Cs2Cu3ZrF12 (R-3m)
functional: LDA
net spin moment: 0.07 μ_B/atom